DFT results

## polar orthorhombic (Pca21) Hf0.5Zr0.5O2 with Sc on 12.5% of the cation sites and compensating vacancies on 3.12% of the O sites, stress-free, one quasi-random Hf14Zr14Sc4O62 cell
r²SCAN+rVV10 results
remark: not checked against measurements
a lattice parameter: 5.216 Å
b-axis length: 5.044 Å
c-axis lattice parameter: 5.083 Å

## InGaZnO₄ (amorphous), O atom (neighbours Ga at 1.84 Å (which has 3 O), Ga at 1.84 Å (4 O), In at 2.27 Å (5 O); 2.92 Å from the defect) at an O vacancy (charge +1; the missing O was bonded to 1 In, 2 Ga and 1 Zn; nearest metals Ga at 2.0 Å, In at 2.4 Å, Ga at 2.5 Å, Ga at 2.8 Å and Zn at 2.9 Å)
HSE06 on r²SCAN geometries results
remark: not checked against measurements; a learned potential made the glass; it may ionize in a larger cell; this form is never the stable one in HSE06
¹⁷O Fermi contact term: -63.0 MHz
¹⁷O hyperfine coupling Axx (smallest-magnitude principal value): -52.4 MHz
oxygen-17 principal hyperfine parameter A of intermediate magnitude: -53.2 MHz
¹⁷O hyperfine principal value (largest in magnitude): -83.4 MHz

## the gas-phase dissociative ionization e⁻ + GeH3(NEtMe) → GeH2(NEtMe) + H⁺ + 2 e⁻
ωB97M-V//ωB97X-D3(BJ) results
remark: not checked against measurements
thermodynamic threshold (T = 0 K): 16.78 eV

## reaction CHCHC* → C2H2* + C* on Si-terminated hexagonal MoSi2(10-11)
harmonic transition-state theory on rev-vdW-DF2 results
remark: this method missed its lab check on barriers; the saddle has no imaginary mode on a rigid slab; the barrier may be too low, as DFT didn't follow the whole path
base-10 logarithm of the forward reaction rate constant in s⁻¹ at 200 °C: -4.5
base-10 logarithm of the forward reaction rate constant in s⁻¹ at 300 °C: -1.3
base-10 logarithm of the forward reaction rate constant in s⁻¹ at 400 °C: 0.9
log10 of the reverse rate constant in s⁻¹ at 300 °C, per site at unit coverages: 0.1